Calculations on Na₂Pb₃US₆ (space group C2/m, no. 12) with hybrid DFT (HSE06) yield a calculated minimum direct energy gap of 2.58 eV.
Calculations on MgV3O7 (space group Pnma) with hybrid DFT (HSE06) yield a calculated minimum direct energy gap of 3.83 eV.